DFT results

crystal & symmetry & system & expt. & theory & remark & result \\
\hline
Mg$_3$Cd$_4$SeTe$_6$ & Cm & ε$_{biax}$ = +2% in the (001) plane & - & GGA-PBEsol & - & atomic volume 33 Å^3/atom \\
GeSb$_2$Te$_4$ & - & freestanding sheet, uniaxial strain of +2% parallel to the shortest primitive vector & - & GGA-PBE & - & ionization potential 5.0 eV \\
rock-salt LuBi & Fm-3m & +0.8% uniaxial strain along [111] & - & r²SCAN & - & lowest zone-center optical phonon frequency (negative if imaginary) 112.8 1/cm \\
ordered HgS$_{0.5}$Se$_{0.5}$ & R3m & - & - & GGA-PBEsol & - & lowest zone-center optical phonon frequency (negative if imaginary) 21.08 1/cm \\
NbTi$_2$Ni$_2$Si$_3$ & Pm & - & - & GGA-PBEsol & - & ΔE$_f$ -0.5 eV atom⁻¹ \\
AlSn & P63/mmc & - & - & GGA-PBEsol & - & density of electronic states g(E) within roughly 0.2 eV on either side of the Fermi level 0.456 states/eV per atom; avg. Fermi velocity v$_F$ 10.77 10⁵ m/s \\
SnSiSe4 & C2 & - & - & GGA-PBEsol & - & minimum distance from Si to its nearest neighbors 2.267 Å; maximum distance from Si to its first-shell neighbors 2.302 Å \\
TiNb$_3$O$_8$ & Immm & ε$_{biax}$ = -2% in the (001) plane & - & RPBE & - & density of electronic states g(E) within roughly 0.4 eV on either side of the Fermi level 0.362 states/eV per atom \\
WZrS$_2$Te$_2$ & P-6m2 & - & - & rVV10 & - & atomic volume 23 Å^3/atom \\
ordered BaZr$_{0.5}$Hf$_{0.5}$O$_3$ & Fm-3m & - & - & MACE-MPA-0 (machine-learned potential) & - & arithmetic mean of the Voigt and Reuss shear moduli 91.04 GPa; polycrystalline Young's modulus (Hill) 228.2 GPa; elastic modulus C$_{11}$ 294.0 GPa; elastic modulus C$_{12}$ 84.54 GPa; elastic modulus C$_{44}$ 82.91 GPa; ν (Hill average) 0.254 \\
AuAg$_9$In$_2$ & Cmmm & ε$_{biax}$ = -1.2% in the (001) plane & - & PET-OMAD-S (machine-learned potential) & - & E$_{strained}$ − E$_{unstrained}$ 1.542 meV/atom; direction-averaged in-plane stress σ$_{ip}$ (positive for tension) -1.268 GPa \\
ordered K$_{0.5}$Na$_{0.5}$Cl & P-3m1 & ε$_{biax}$ = +1.5% in the (0001) plane & - & GGA-PBE & - & atomic volume 28 Å^3/atom \\
HfTa$_2$NbN$_4$ & P-6m2 & P-6m2-ordered, unlike-pair fraction 40% & - & r²SCAN & doubtful: it includes the strain energy of another functional's geometry & relative energy taking the P3m1 atomic ordering with 20% unlike-species pairs as zero -6.509 meV/atom \\
FeBr2 & - & sheet, on the lattice of CuBr2 & - & GGA-PBE & without LO-TO splitting & highest optical phonon frequency at Γ 258 1/cm \\
L12 Ni3Ge & Pm-3m & on the lattice of Ni3Mn & - & GGA-PBEsol & - & lowest zone-center optical phonon frequency (negative if imaginary) 179.7 1/cm \\
thortveitite-type In2Ge2O7 & C2/m & +5.4% shear strain between [100] and [010] & unstrained In2Ge2O7 (C2/m): band gap = 4.43 eV & HSE06@PBE & - & calculated electronic band gap 3.7 eV \\
YScN$_2$ & C2/m & - & - & PET-MAD-S 1.6 (machine-learned potential) & - & incompressibility 159 GPa \\
ordered In$_{0.4}$Ga$_{0.6}$As & Imm2 & ε$_{biax}$ = -0.8% in the (001) plane & - & r²SCAN & - & maximum distance from Ga to its first-shell neighbors 2.478 Å; (001) out-of-plane strain 0.730 % \\
BiSbTe$_3$ & - & freestanding sheet, ε$_{biax}$ = +4.5% in plane & - & r²SCAN & doubtful & ionization potential 5.6 eV \\
ZnSn$_2$GeO$_4$ & Cm & - & - & HSE06@PBE & - & calculated electronic band gap 2.1 eV \\
Cd2Hg2SeTe3 & R3m & +0.75% biaxial strain in the (0001) plane & - & r²SCAN & - & (0001) out-of-plane strain -0.620 % \\
MgI$_2$ & - & freestanding sheet, uniaxial ΔL/L$_0$ = -0.8% along the in-plane direction orthogonal to a shortest lattice vector & - & vdW-DF-cx & - & lowest zone-center optical phonon frequency (negative if imaginary) 62.34 1/cm \\
Th3Tl5 & Cmcm & -0.5% biaxial strain in the (001) plane & - & r²SCAN & - & length of lattice vector a 10.31 Å; cell parameter along the b axis 8.361 Å; lattice parameter c 10.51 Å; mass density 12.59 g/cm³; mean nearest-neighbor separation 3.162 Å; minimum distance from Th to its nearest neighbors 3.157 Å \\
L12 Fe3Ga & Pm-3m & -1.6% uniaxial strain along [001] & - & GGA-PBE & without LO-TO splitting & highest optical phonon frequency at Γ 291 1/cm \\